## reaction Mo(N(CH3)2)3(NH3)* → Mo(N(CH3)2)2(NH3)* + N(CH3)2* on Mo/N-terminated β-Mo2N(001)
RPBE//rev-vdW-DF2 results
remark: this method puts whole depositions too far uphill
ΔE of reaction with adsorbates at infinite separation: -1.09 eV

## NCO adsorbed on Cu(111)
rev-vdW-DF2 results
remark: this method missed its lab check
ΔE<sub>f</sub> [NH<sub>3</sub>(g)/CH<sub>4</sub>(g)/H<sub>2</sub>O(g)/H<sub>2</sub>(g) reference]: 2.19 eV

## SiF-covered Co/Si-terminated CoSi(100), in-plane cell area 1.17 nm²
rev-vdW-DF2 results
remark: not checked against measurements
coverage-dependent average formation energy per adsorbate, θ = 11.9 nm⁻², relative to HF, SiH<sub>4</sub> and H<sub>2</sub> in the gas phase: -1.61 eV
coverage-dependent average formation energy per adsorbate, θ = 12.8 nm⁻², relative to HF, SiH<sub>4</sub> and H<sub>2</sub> in the gas phase: -1.51 eV
coverage-dependent average formation energy per adsorbate, θ = 15.4 nm⁻², relative to HF, SiH<sub>4</sub> and H<sub>2</sub> in the gas phase: -1.23 eV

## the gas-phase dissociative electron attachment e⁻ + AlHBr → AlH + Br⁻
r2SCAN-D4//ωB97X-D3(BJ) results
remark: not checked against measurements
thermodynamic threshold (T = 0 K): 0.02 eV

## gas-phase ion-pair formation e⁻ + AlMe2(StBu) → AlMe(StBu)⁺ + CH3⁻ + e⁻
B2GP-PLYP-D3(BJ)//ωB97X-D3(BJ) results
remark: not checked against measurements
thermodynamic threshold (T = 0 K): 9.46 eV

## t-HfO<sub>2</sub> (space group P42/nmc) with 12.5% V on the cation sublattice and 3.12% compensating cation vacancies per cation site, σ = 0, single SQS configuration, Hf<sub>27</sub>V<sub>4</sub>O<sub>64</sub>
HSE06 on r2SCAN+rVV10 geometries results
remark: the same calculation in r2SCAN+rVV10 missed its lab check; the tetragonal cell is distorted, and is tetragonal only on average
ΔE vs. Pca2_1: -23.7 meV per formula unit

## the gas-phase dissociative ionization e⁻ + GeMe3(OiPr) → GeMe3 + OiPr⁺ (rearranged) + 2 e⁻
B2GP-PLYP-D3(BJ)//ωB97X-D3(BJ) results
remark: not checked against measurements
thermodynamic threshold (T = 0 K): 9.74 eV

## wurtzite-type AlN containing Ge at 18.8% of cation sites and charge-balancing cation vacancies at 6.25% of cation sites, zero stress, one Al<sub>36</sub>Ge<sub>9</sub>N<sub>48</sub> special quasirandom structure (SQS), single-domain
PBEsol results
remark: not checked against measurements
piezoelectric tensor component e<sub>33</sub>: 1.55 C m⁻²
piezoelectric tensor component e<sub>31</sub>: -0.65 C m⁻²
piezoelectric tensor component e<sub>15</sub>: -0.33 C m⁻²
e31,f: -1.11 C m⁻²

## the gas-phase protolysis Ru(EtCp)(dmpd) + HCl → Ru(EtCp)Cl + Hdmpd, Hdmpd: 2,4-dimethyl-1,3-pentadiene, dmpd: 2,4-dimethylpentadienyl
ωB97M-V//ωB97X-D3(BJ) results
remark: this method missed its lab check on activation energies
298 K enthalpy of the transition structure for elementary step 1 of 2 on the singlet PES relative to infinitely separated reactants: 22.1 kJ mol⁻¹

## Rh(111) (clean surface), C atom (in C2H5; bonded to 3 H and C) of the adsorbed product of the step ZnEt2 → ZnEt* + Et*, adsorbate coverage of 1.01 per nm²
r2SCAN ΔSCF on r2SCAN+rVV10 geometries results
remark: not checked against measurements; the product may have lower forms
C 1s core-level shift vs. C bonded to 3 H and C in gaseous DEZ (adsorbate-free surface work function added): -1.47 eV
initial-state part of the C 1s shift (relative to C bonded to 3 H and C in gaseous ZnEt2, after adding the adsorbate-free surface's work function): 1.07 eV
final-state (screening) part of the C 1s shift (relative to C bonded to 3 H and C in gaseous ZnEt2, after adding the adsorbate-free surface's work function): -2.54 eV

## tetragonal Rh<sub>2</sub>MoO<sub>6</sub> (space group P4<sub>2</sub>/mnm), geometry optimized at the r²SCAN level
PBEsol + Boltzmann transport with a constant relaxation time results
remark: the same calculation in r2SCAN missed its lab check on Hall coefficients for a constant mean free path; it has a gap, or nearly one, in some functional, so may be no metal; the mean Hall coefficient's sign depends on the scattering that is assumed
ordinary R<sub>H</sub> (B ∥ a, B → 0, 295 K): -0.830 ×10⁻¹⁰ m³/C
initial slope dρ_H/dB of the ordinary Hall resistivity at 295 K for B ∥ c (negative if electron-like): 0.864 ×10⁻¹⁰ m³/C
direction-averaged ordinary low-field Hall coefficient R<sub>H</sub> at 295 K (negative for electrons): -0.265 ×10⁻¹⁰ m³/C

## clean Si-Co-Si trilayer-terminated CoSi<sub>2</sub>(111), O atom (bonded to H and C, and to Si of the surface) of intact adsorbed CF3COOH, adsorbate coverage of 0.91 per nm²
r2SCAN ΔSCF on r2SCAN+rVV10 geometries results
remark: its lab check passed, but had no case like this; at best metastable, as a reacted form is lower
O 1s XPS peak position on a Fermi-referenced binding-energy scale calibrated with one measured line: 533.66 eV